Q: What does GGA-PBEsol give for Cs₂TlH₃F₆ (C2/m)?
A: The energy of mixing from CsHF2 and TlHF2 in the R-3m structure is -0.496 meV/atom and the highest zone-centre vibration of the computed cell is 1622 cm⁻¹.